Simulation summary

When the (0001) surface plane of Al$_4$Si$_4$C$_7$ (R$\bar{3}$m) is calculated with r2SCAN meta-GGA, the valence band maximum below the vacuum level is 3.5 eV.

When KZr$_8$CoTe$_4$ (potassium zirconium cobalt telluride) (I$\bar{4}$) is calculated with the learned potential PET-OMATPES, at its own relaxed structure and not DFT's, the MLIP-relaxed volume is 29.15 Å³/atom, the MLFF-predicted E$_{form}$ after MLFF relaxation is -0.598 eV/atom and the machine-learned force field energy above the hull of competing phases at MLFF-optimised geometries is 182 meV atom⁻¹.

When Sc$_2$TeS$_2$ (Fddd) (elements: metals) is calculated with r2SCAN meta-GGA (remark: another defect is cheaper), the formation energy E$_f$ of the most favorable swap defect between two different elements is 6.47 eV.

We ran HSE06 hybrid DFT on TiSn2O6 (P42/mnm) and found that its volume per atom is 11 Å³/atom.

When the (101) surface of Ba4GeO3 (P21/m) is calculated with r2SCAN meta-GGA (remark: on (101), with the saddle 0.36 eV below the gas), the r2SCAN E$_{act}$ for surface dissociation of NH$_3$ (gas-phase initial state) is 0.00 eV.

We ran r2SCAN+U on FeTi$_3$TaO$_{10}$ (iron titanium tantalum oxide) (P4$_2$nm) and found that its shear modulus of elasticity is 110 GPa and its E-modulus is 285 GPa.

We ran r2SCAN+U on RbNiVO$_4$ (rubidium nickel vanadium oxide) (R$\bar{3}$) and found that its K$_0$ is 60 GPa.

When Ga$_3$ZnCdAs$_3$Se$_2$ (Cm) is calculated with r2SCAN+rVV10, the total magnetic moment per atom is 0.0 Bohr magnetons per atom.